| Crystal | Method | Remark | Inverse interfacial capacitance density in the optical limit [m²/F] | Additional equivalent oxide thickness (EOT) with clamped ions [Å] |
|---|---|---|---|---|
| I41/amd ZrSiO4(110) on P42/mnm RuO2(100) | r2SCAN+rVV10 | an idealized interface; this method failed its lab check | 1.2 | 0.4 |
| trigonal SiO₂(101̄0)/Ru(0001) | r2SCAN+rVV10 | an idealized interface; this method failed its lab check | -3.1 | -1.1 |
| LaOF(101)/InSe monolayer | r2SCAN+rVV10 | an idealized interface; this method failed its lab check | 6.0 | 2.1 |
| LaYO₃(100)/Fe(100) | r2SCAN+rVV10 | an idealized interface; this method failed its lab check | -1.5 | -0.5 |
| P41212 SiO2(101) on monolayer GaSe | r2SCAN+rVV10 | an idealized interface; this method failed its lab check | -0.1 | 0.0 |
| ferroelectric orthorhombic HfO₂(210)/Al(111) | r2SCAN+rVV10 | an idealized interface; this method failed its lab check | 1.0 | 0.4 |
| MgO(100)/Ni(111) | r2SCAN+rVV10 | an idealized interface; this method failed its lab check | -1.1 | -0.4 |
| ZrSiO₄(100)/TaC(100) | r2SCAN+rVV10 | an idealized interface; this method failed its lab check | -2.8 | -1.0 |
| LaOBr(001)/WC(101̄0) | r2SCAN+rVV10 | an idealized interface; this method failed its lab check | 6.8 | 2.4 |
| hexagonal BN(0001)/Au(111) | r2SCAN+rVV10 | an idealized interface; this method failed its lab check | 2.4 | 0.8 |
| CaF₂(110)/SrRuO₃(100) | r2SCAN+rVV10 | an idealized interface; this method failed its lab check | 8.5 | 2.9 |
| rhombohedral Ga₂O₃(0001)/Pt(111) | r2SCAN+rVV10 | an idealized interface; this method failed its lab check | -2.1 | -0.7 |
| rhombohedral LaAlO₃(011̄2)/Ir(100) | r2SCAN+rVV10 | an idealized interface; this method failed its lab check | 2.6 | 0.9 |
| MgO(100)/Cu(111) | r2SCAN+rVV10 | an idealized interface; this method failed its lab check | -1.5 | -0.5 |
| P42/nmc ZrO2(001) on Im-3m Ta(100) | r2SCAN+rVV10 | an idealized interface; this method failed its lab check | -2.3 | -0.8 |
| SrF₂(110)/Cu(110) | r2SCAN+rVV10 | an idealized interface; this method failed its lab check | 1.8 | 0.6 |